DFT results

Q: What does DFT-HSE06 give for a P-for-Si substitution neighboring a C-for-O substitution (PSi–CO) in α-quartz silica (charge +1, spin 1, about C1 symmetry, nucleus: O with 2 Si at 1.60 to 1.62 Å, 2.79 Å from the atom with the most spin)?
A: The a_iso(¹⁷O) is -1.01 MHz, the ¹⁷O axial hyperfine parameter b with A∥ = a + 2b is -2.11 MHz, the ¹⁷O quadrupole coupling constant is -5.26 MHz, the electric field gradient asymmetry parameter is 0.28, the Voronoi atomic spin population ρ is 0.026 electrons and the net p-electron spin within the atom's projector augmented-wave sphere is 0.021 electrons.

Task: estimate the DD-PBE0 on HSE06 geometries result for interstitial N in monoclinic HfO2 [P21/c] (charge +2, spin 1/2, about C1 symmetry, nucleus: O with 4 Hf at 2.08 to 2.26 Å, 2.42 Å from the atom with the most spin).
Answer: a_iso(¹⁷O) -12.6 MHz, ¹⁷O axial hyperfine parameter b with A∥ = a + 2b -3.58 MHz, ¹⁷O quadrupole coupling constant -1.16 MHz and Voronoi atomic spin population ρ 0.020 electrons